In the lab, Mg2SiO4 (beta, Imma) at ambient pressure shows a refractive index of 1.702 (mean index of birefringent phase).
Q: What does r2SCANh give for wadsleyite (Mg2SiO4) (space group Imma) (at 10 GPa)?
A: The onset of strong absorption (10 per μm) is 8.409 eV, the reflectance at 589 nm is 5.806 %, the refractive index at 589 nm is 1.635, the extinction coefficient at 589 nm is 0.000, the refractive index at 193 nm is 1.775 and the extinction coefficient at 193 nm is 0.000.

Q: What does DFT (PBEsol) give for Rb2I3BrF2 (space group Amm2) (Amm2 order with 0% unlike pairs)?
A: The formation energy is -1.45 eV/atom.

Task: estimate the DFT (PBEsol) result for ordered K<sub>1.5</sub>Rb<sub>1.5</sub>H<sub>2</sub>Br (space group C2).
Answer: formation energy -0.72 eV/atom

Q: What does HISS give for COS (space group R3m) (2 GPa)?
A: The computed band gap is 6.30 eV.

Task: estimate the SG4 result for PdLi<sub>8</sub> (space group I4/mmm).
Answer: volume 17.3 Å³/atom

Q: What does r2SCAN meta-GGA give for V<sub>4</sub>Pd<sub>4</sub>AgAu<sub>3</sub> (space group C2) (under biaxial strain of +1% in the (001) plane, other dimensions fixed)?
A: The density of states within about 0.4 eV of the Fermi level is 0.861 states/eV per atom, the spin polarisation near the Fermi level is 41.75 % and the largest spin moment on one atom is 1.840 μB.

Q: What does optB88-vdW give for IrGa (space group P6<sub>3</sub>/mmc) (remark: doubtful: the cell is unstable against strain in DFT)?
A: The elastic constant C11 is 147.3 GPa, the elastic constant C12 is 190.5 GPa, the elastic constant C13 is 180.7 GPa, the elastic constant C33 is 313.4 GPa and the elastic constant C44 is 137.6 GPa.

Q: What does v2-sregTM give for HgSnBi2 (space group Fm-3m)?
A: The density of states within about 0.4 eV of the Fermi level is 0.571 states/eV per atom.

Task: estimate the MACE-MPA-0 (machine-learned potential) result for CsCl-type PdIn.
Answer: volume 17.8 Å³/atom

Task: estimate the DFT (PBEsol) result for ordered CdPbS<sub>0.5</sub>Se<sub>1.5</sub> (space group P3m1) (remark: without LO-TO splitting).
Answer: highest zone-center phonon 218 cm-1

Q: What does HSE06 hybrid DFT give for Ti6CoPt (space group I4/mmm) (+1% biaxial strain in the (001) plane)?
A: The computed band gap is 0.00 eV.

Q: What does r2SCAN+D3(BJ) give for BiSbSeTe<sub>2</sub> (space group C2)?
A: The formation energy is -0.15 eV/atom.

Q: What does DFT-LDA give for Sc<sub>4</sub>CoCu<sub>3</sub> (space group P4/mmm) (remark: doubtful)?
A: The magnetic moment is 0.00 μB/atom.

Task: estimate the HSE06+D3 result for C<sub>6</sub>H<sub>6</sub>In<sub>2</sub>F<sub>2</sub>O<sub>4</sub> (space group P-1).
Answer: computed band gap 4.50 eV

Q: What does OFR2 give for RuPt<sub>3</sub> (space group Pm-3m)?
A: The formation energy is 0.07 eV/atom.

Task: estimate the DFT (PBEsol) result for Pb<sub>2</sub>AlNbO<sub>6</sub> (space group Fm-3m).
Answer: electron effective mass 0.56 m_e

Task: estimate the r2SCAN meta-GGA result for AgAu<sub>3</sub>Al<sub>4</sub>O<sub>8</sub> (space group R-3m).
Answer: hole mass (harmonic mean over directions) 0.413 m_e, shear modulus (Hill average) 76.64 GPa, Young's modulus (Hill average) 202.5 GPa, elastic constant C11 325.5 GPa and elastic constant C12 99.33 GPa

Q: What does DFT-LDA give for monoclinic Ga2SeSTe (space group Cc) (+1.5% shear strain between [010] and [001])?
A: The computed band gap is 1.73 eV.

Q: What does DFT (PBEsol) give for Co<sub>2</sub>PtCu<sub>8</sub> (space group C2/m)?
A: The volume is 11.6 Å³/atom.

Q: What does DFT (PBEsol) give for IrNi<sub>7</sub> (space group Fm-3m) (-1.5% axial strain in the [001] direction)?
A: The density is 11.49 g/cm³, the mean distance to the nearest neighbour is 2.480 Å, the shortest distance from Ir to its first shell of neighbours is 2.480 Å, the longest distance from Ir to its first shell of neighbours is 2.506 Å and the mean transverse strain is 0.583 %.

Task: estimate the DFT-LDA result for Pd<sub>4</sub>Cd<sub>3</sub>Al (space group I4/mmm).
Answer: computed band gap 0.00 eV

Task: estimate the r2SCAN meta-GGA result for GaAl4P2As3 (space group R3m).
Answer: lattice constant a 3.953 Å, lattice constant c 48.44 Å, density 3.529 g/cm³ and mean distance to the nearest neighbour 2.406 Å

Q: What does HSE06 hybrid DFT give for Pb<sub>3</sub>ZnSSe<sub>3</sub> (space group Cm) (at the lattice parameters of Pb<sub>3</sub>CdSSe<sub>3</sub>)?
A: The elastic Debye temperature is 157.6 K.

Task: estimate the DFT (PBEsol) result for MgAg<sub>2</sub>Sn (space group P4/mmm) (remark: without LO-TO splitting).
Answer: highest zone-center phonon 229 cm-1

Q: What does HSE06 hybrid DFT give for NbOs<sub>3</sub> (space group Pm-3m)?
A: The computed band gap is 0.00 eV.

Q: What does DFT (PBEsol) give for Ru<sub>8</sub>Si (space group I4/mmm) (-2.4% axial strain in the [110] direction)?
A: The density of states within about 0.2 eV of the Fermi level is 0.915 states/eV per atom, the energy relative to the unstrained cell is 7.783 meV/atom and the uniaxial stress, positive in tension is -7.794 GPa.

Task: estimate the HSEsol result for Bi<sub>2</sub>RuAlO<sub>6</sub> (space group R-3) (under biaxial strain of +1.5% in the (0001) plane, other dimensions fixed).
Answer: largest spin moment on one atom 0.774 μB

Task: estimate the Stillinger-Weber (force field) result for Cd<sub>6</sub>ZnS<sub>2</sub>Se<sub>5</sub> (space group R3m).
Answer: shear modulus (Hill average) 33.16 GPa, Young's modulus (Hill average) 83.45 GPa, elastic constant C11 107.9 GPa, elastic constant C12 36.31 GPa, elastic constant C13 31.33 GPa and elastic constant C33 104.4 GPa

Q: What does DFT (PBEsol) give for Sc4BSb2 (space group I4/mmm)?
A: The formation energy is -0.79 eV/atom.

Q: What does DFT (PBEsol) give for YCuNiGe<sub>2</sub> (space group I-4m2)?
A: The volume is 16.0 Å³/atom.

Q: What does DFT-LDA give for MgHg<sub>2</sub>Zn<sub>3</sub>S<sub>6</sub> (space group Cm) (remark: doubtful: it includes the strain energy of another functional's geometry)?
A: The formation energy is -0.75 eV/atom.

Measurements on unstrained SrCl2 (Fm-3m) find a band gap of 7.5 eV.
Q: What does PBE0 give for SrCl2 (space group Pnnm) (on the lattice of CaCl2)?
A: The computed band gap is 7.78 eV.